crystal, symmetry, method, result
monoclinic VCl2, C2/m, r2SCAN+D3(BJ), largest local magnetic moment (spin contribution) 2.562 μ_B
cubic PbFeO3, Pm-3m, MACE-MPA-0 (machine-learned potential), lowest zone-centre optic mode frequency (negative when imaginary) -86.56 cm^-1